DFT results

compound & symmetry & case & method & remark & result \\
\hline
S$_{3}$Se$_{2}$Zn$_{5}$ & I-4m2 & Bi-on-Zn substitution (Bi$_\text{Zn}$) (next to 4 S), on 1 of 25 sublattice sites & MACE-MPA-0 (machine-learned potential) & - & substitution energy E$_{sub}$ 2.35 eV \\
WSTe & P-6m2 & neutral S-on-Te antisite, under -1.2% of biaxial strain in the (0001) plane, 24-atom cell & HSE06 & - & calculated HOMO-LUMO energy gap ΔE$_{HL}$ 0.152 eV \\
IMgPZn & P3m1 & (11-20)-oriented surface, d$_{slab}$ = 8.5 Å & optB88-vdW & doubtful: it includes the strain energy of another functional's geometry & surface energy 0.48 J/m^2 \\
2H-CSi & P6$_{3}$mc & (10-10)-oriented surface, 5.3 Å thick hydrogen-passivated film & HSE06@PBE & - & CBM depth below vacuum 1.21 eV \\
Ba2PCl & R-3m & (11-20) surface, 4.6 Å film & r2SCAN & - & calculated band gap E$_{g}$ 1.66 eV \\
AsGa$_{3}$Sb$_{2}$ & Imm2 & (100)-oriented surface, d$_{slab}$ = 8.6 Å & PBE & - & average nearest-neighbor distance 2.552 angstrom; slab thickness d between the centres of the outermost atoms 7.117 angstrom; minimum interatomic distance 2.470 angstrom \\
Al$_{4}$Ni$_{3}$ & C2/m & (110)-oriented surface, d$_{slab}$ = 7.2 Å & rev-vdW-DF2 & doubtful: it includes the strain energy of another functional's geometry & surface energy 1.71 J/m^2 \\
NbOSe & P6$_{3}$mc & 2D slab, 2-layer-thick film & PBE+D3(BJ) & doubtful & work function 5.26 eV \\
Zr3Au4Pb2 & P-62m & - & SevenNet-l3i5 (machine-learned potential) & - & formation enthalpy -0.21 eV/atom \\
MoCo & P4/mmm & (101) surface, 12.8 Å film & PBEsol & - & calculated band gap E$_{g}$ 0.00 eV \\
MgO$_{4}$Sc$_{2}$ & Fd-3m & neutral vacant O site (Va$_\text{O}$), 28-atom simulation cell & PBEsol & - & avg. 1NN radial relaxation around the defect (+ outward, − inward) 0.006 angstrom; max. displacement of host atoms 0.087 angstrom \\
Al$_{2}$AsP & R3m & (11-20)-oriented surface, d$_{slab}$ = 13.8 Å & PBE+D3 & - & calculated minimum vertical band gap 1.262 eV \\